## BaCuGaP2 (I-4m2), neutral Ga vacancy, supercell of 25 atoms
DFT (PBEsol) results
average nearest-neighbor outward relaxation at the defect site: -0.058 Å
maximum atomic displacement in the host lattice: 0.108 Å

## wurtzite GaN, neutral H interstitial, supercell of 36 atoms
DFT (PBE) results
maximum atomic displacement in the host lattice: 0.544 Å

## O6SnSr2Ti (Fm-3m)
DFT (PBE) results
highest zone-center phonon frequency of the computed cell: 787.8 1/cm

## ordered Cd0.5Zn0.5S (Pm), neutral Cd vacancy (site 3 of 3), 24-atom cell, chemical potentials of the pure elements
DFT (PBE) results
formation energy: 3.70 eV

## (11-20) ordered PbS0.5Se0.5 surface (P3m1), slab thickness = 10.1 Å
hybrid DFT (HSE06) results
VBM depth below vacuum: 4.76 eV

## (11-20) CGe3 surface (P3m1), slab thickness = 9.1 Å
DFT (PBE) results
γ_surf: 0.27 J m-2

## GeSi3C3Sn (Cm), neutral Ge vacancy, 32-atom cell, from the pure elements
DFT (r2SCAN) results
formation energy: 1.86 eV

## w-BN (P63mc), (11-20) surface, 7.6 Å film
HSE06@PBE results
CBM depth below vacuum: 2.07 eV
experiment: BN (cubic, F-43m): electron affinity -0.3 eV

## (001) HfN3Ti2 surface (Immm), slab thickness = 18.5 Å
PET-MAD-S 1.6 (machine-learned potential) results
γ_surf: 3.02 J m-2

## KInTe2 (I4/mcm), Pb substituting for In, 1 in 8
DFT (LDA) results
remark: doubtful
net spin magnetization integrated over the cell: 0.000 μ_B
largest on-site spin moment: 0.000 μ_B

## InVP2I2 (P-6m2), Cl substituting for I, 1 in 8
MACE-MPA-0 (machine-learned potential) results
remark: doubtful: it includes the strain energy of another functional's geometry
substitution energy: -0.85 eV

## HfNb3O12Sr4 (P-1)
DFT (PBEsol) results
mass per unit volume: 6.377 g/cm^3
mean NN distance: 2.128 Å
lattice constant a: 5.669 Å
b-axis lattice constant: 5.672 Å
cell parameter along the c axis: 8.095 Å
Hf–neighbour distance averaged over the 6 closest atoms: 2.060 Å

## 2H-MoS2 (P63/mmc), neutral S vacancy, under +2% of biaxial strain in the (0001) plane, 24-atom cell
PBE+D3(BJ) results
average nearest-neighbor outward relaxation at the defect site: -0.021 Å
maximum atomic displacement in the host lattice: 0.045 Å

## (100) AlCuRu2 surface (Pmn21), slab thickness = 4.3 Å
PW91 results
remark: doubtful
N(E) within ~0.2 eV of EF: 0.486 states/eV per atom

## MnP-type GePd
DFT (PBEsol) results
E_form: -0.52 eV atom⁻¹

## Cd4STe5Zn2 (P1)
DFT (PBEsol) results
S–neighbour distance averaged over the 4 closest atoms: 2.465 Å

## HfN6TiZr4 (Cm), N-site O (site 3 of 6), 1 of 18 replaced
DFT (PBE) results
N(E) within ~0.4 eV of EF: 0.312 states/eV per atom

## CSi (P3m1)
r²SCAN0 results
calculated largest energy gap near the Fermi level: 3.618 eV
calculated HOMO-LUMO energy gap ΔEHL: 3.618 eV
experiment: CSi (phase not stated): band gap 3.3 eV

## mitrofanovite Pt3Te4
PBE+D3(BJ) results
N(E) within ~0.4 eV of EF: 0.329 states/eV per atom

## PbS, (001) film, thickness ≈ 15 Å, Sn substituted for the outermost Pb
DFT (LDA) results
CBM depth below vacuum: 4.27 eV

## Au3In (Pmmn)
DFT (LDA) results
N(E) within ~0.4 eV of EF: 0.303 states/eV per atom

## In2SeS (P-3m1)
PBE+D3(BJ) results
E_form: -0.52 eV atom⁻¹

## (11-20) BGaP2 surface (P3m1), slab thickness = 3.5 Å
DFT (PBEsol) results
CBM depth below vacuum: 4.38 eV

## LaY (R3m), (11-20) surface, 7.4 Å film
DFT (PBE) results
calculated VBM–CBM gap: 0.00 eV
experiment: bulk LaY (phase not stated): band gap 0 eV (a metal, no gap)